niobium phosphide (P63/mmc), starting prototype: NiAs / RPBE (remark: doubtful) / mean Fermi velocity: 2.907 10⁵ m/s
Fe2PBr (R-3m) / WC / mean Fermi velocity: 1.510 10⁵ m/s / largest spin moment on one atom: 0.989 μB
Heusler FeCo2Ge (Fm-3m) / DFT-LDA / mean Fermi velocity: 2.092 10⁵ m/s / largest spin moment on one atom: 2.540 μB
CsCl-type LiAg (Pm-3m) / WC (remark: doubtful) / mean Fermi velocity: 8.942 10⁵ m/s
lead cadmium telluride PbCdTe2 (P4/mmm) / LAK / mean Fermi velocity: 4.740 10⁵ m/s
AlBiPAs (Pmm2), under 0.5 GPa pressure / revTPSS / mean Fermi velocity: 5.707 10⁵ m/s
tungsten triselenide (Pm-3m) / TPSS (remark: doubtful) / mean Fermi velocity: 5.520 10⁵ m/s
CoMnTe2 (P-3m1) / GGA-PBEsol / mean Fermi velocity: 3.221 10⁵ m/s / largest spin moment on one atom: 3.222 μB
Ag2CuIn (P3m1), at 5 GPa / r²SCAN (remark: doubtful) / mean Fermi velocity: 9.307 10⁵ m/s
CsCl-type AlIr / LDA (VWN) / mean Fermi velocity: 4.257 10⁵ m/s / Drude plasma energy (mean over directions): 4.436 eV / resistivity times mean free path, ρλ (mean over directions): 22.41 10⁻¹⁶ Ω m²
intermetallic Mg2TlIn (F-43m) / PBEsol+D3 (remark: doubtful) / mean Fermi velocity: 9.618 10⁵ m/s
intermetallic AuCu (Pm-3m) / DFT-LDA (remark: doubtful) / mean Fermi velocity: 10.14 10⁵ m/s
iridium manganese cobalt silicide IrMnCoSi (F-43m) / LDA (VWN) / mean Fermi velocity: 4.619 10⁵ m/s / largest spin moment on one atom: 3.164 μB
L12 Ni3Fe / optB88-vdW (remark: doubtful) / mean Fermi velocity: 2.951 10⁵ m/s
zirconium nitride (P63/mmc), +1% [0001] uniaxial strain, lateral dimensions fixed / GGA-PBEsol (remark: doubtful) / mean Fermi velocity: 4.722 10⁵ m/s
ordered Hf0.5Ti0.5Ge (Cmmm), using the HfTiSi2 cell parameters / GGA-PBE (remark: doubtful) / mean Fermi velocity: 3.716 10⁵ m/s
trinickel silicide (Pm-3m) / GGA-PBE / mean Fermi velocity: 1.633 10⁵ m/s / shear modulus (Hill average): 105.3 GPa / Young's modulus (Hill average): 271.4 GPa / elastic constant C11: 314.8 GPa / elastic constant C12: 162.4 GPa / elastic constant C44: 130.9 GPa; vs experiment: Young's modulus = 139.3 GPa
L10 NiCu (P4/mmm), +1% uniaxial strain along [110], other dimensions held / DFT-LDA / mean Fermi velocity: 2.909 10⁵ m/s / energy relative to the unstrained cell: 0.704 meV/atom / uniaxial stress, positive in tension: 2.693 GPa
ZrTiSi2 (Cmmm) / LAK (remark: doubtful) / mean Fermi velocity: 3.730 10⁵ m/s
CsCl-type AuLi (Pm-3m) / optB86b-vdW (remark: doubtful) / mean Fermi velocity: 9.403 10⁵ m/s
ordered Si0.5Sn0.5 (P63/mmc) / GGA-PBEsol (remark: doubtful) / mean Fermi velocity: 9.868 10⁵ m/s / energy relative to the P-3m1 structure: 98.57 meV/atom
intermetallic AlAgCu2 (P-3m1) / WC / mean Fermi velocity: 8.150 10⁵ m/s
ordered In0.5Ga0.5 (Pm-3m) / GGA-PBE (remark: doubtful) / mean Fermi velocity: 13.90 10⁵ m/s
hcp yttrium, -1.2% isotropic strain within the (0001) plane / r²SCAN (remark: doubtful) / mean Fermi velocity: 2.708 10⁵ m/s
B2 RuTa (Pm-3m) / optB88-vdW (remark: doubtful) / mean Fermi velocity: 3.078 10⁵ m/s
bcc gold / DFT-LDA / mean Fermi velocity: 14.22 10⁵ m/s / elastic constant C11: 186.2 GPa / elastic constant C12: 196.7 GPa / elastic constant C44: 78.91 GPa
simple cubic Bi (Pm-3m) / revPBE (remark: doubtful) / mean Fermi velocity: 16.02 10⁵ m/s
ordered Hf0.5Zr0.5N (P-6m2), under uniaxial strain of +0.5% in the [1-100] direction / LAK (remark: doubtful) / mean Fermi velocity: 4.611 10⁵ m/s
half-Heusler ErNiSb (F-43m) / GGA-PBE / mean Fermi velocity: 0.338 10⁵ m/s / largest spin moment on one atom: 2.595 μB
B2 Mo0.5W0.5 / GGA-PBE (remark: doubtful) / mean Fermi velocity: 5.726 10⁵ m/s
manganese cobalt aluminum silicide MnCoAlSi (F-43m) / r²SCAN / mean Fermi velocity: 3.504 10⁵ m/s
intermetallic LiAg2Bi (Fm-3m), using the LiAg2Sb cell parameters / DFT-LDA / mean Fermi velocity: 8.266 10⁵ m/s